When Mo6Ag (0 1 0) (space group Fmmm) (4.4 Å thick film) is calculated with r²SCAN, the D(E) averaged from about 0.2 eV below to about 0.2 eV above E_F is 0.900 states/eV per atom.

When a neutral Mg monovacancy (v_Mg) (site 3 of 3) in Mg6VFeO8 (space group P4/mmm) (periodic cell with 32 atoms) is calculated with r²SCAN, the total spin moment per cell is 12.56 μ_B and the highest spin moment of any atom is 3.591 μ_B.

When the (100) surface of ZrRhAg2 (space group I4/mmm) (7.6 Å film) is calculated with HSEsol (remark: doubtful), the work function Φ is 4.19 eV.

We ran PBEsol+D3(BJ)-ATM on Ag incorporated on the In sublattice (Ag_In) in Ir3InAl2 (space group P4/mmm) (site fraction 1/4) and found that its D(E) averaged from about 0.4 eV below to about 0.4 eV above E_F is 0.267 states/eV per atom.

We ran GGA-PBEsol on a neutral Sr antisite on the La site (Sr_La) (site 2 of 3) in SrLa3Au4 (space group P4/mmm) (32-atom cell, chemical potentials of the pure elements) and found that its E_f is -0.01 eV.

We ran HSE06+D3(BJ) on Mg substituting for Nb in 2H-NbSe2 (space group P63/mmc) (1 in 8) and found that its substitutional energy is 1.86 eV.

We ran GGA-PBEsol on CrCo2 (0 0 1) (space group Cmcm) (5.9 Å thick film) (remark: doubtful) and found that its γ_surf is 3.11 J m⁻².

When an ultrathin sheet of NbSe2Br2 (space group C2/m) (1-layer) is calculated with rVV10, the formation energy from the elements is -0.82 eV per atom.

We ran GGA-PBEsol on the (100) surface of YbVO4 (space group I41/amd) (3.5 Å film) and found that its mean nearest-neighbor separation is 1.797 Å, its geometric slab thickness excluding atomic radii is 2.504 Å and its minimum atomic pair distance r_min is 1.696 Å.

We ran HSE12 on LiAg3Pb4Te4F4 (space group I-42m) (remark: doubtful: it includes the strain energy of another functional's geometry) and found that its mixing enthalpy with respect to P4/nmm AgPbTeF and P4/nmm LiPbTeF is -3.044 meV atom⁻¹.

When Hg incorporated on the Ga sublattice (Hg_Ga) (site 3 of 3) in Ga7P3As4 (space group R3) (site fraction 1/14) is calculated with r2SCAN+rVV10 (remark: doubtful: it includes the strain energy of another functional's geometry), the substitutional energy is 2.09 eV.

When a neutral Na monovacancy (V_Na) (site 2 of 2) in Na2LiScCl6 (space group R3) (periodic cell with 40 atoms) is calculated with DD-RSH-CAM, the total spin moment per cell is 1 μ_B and the highest spin moment of any atom is 0.137 μ_B.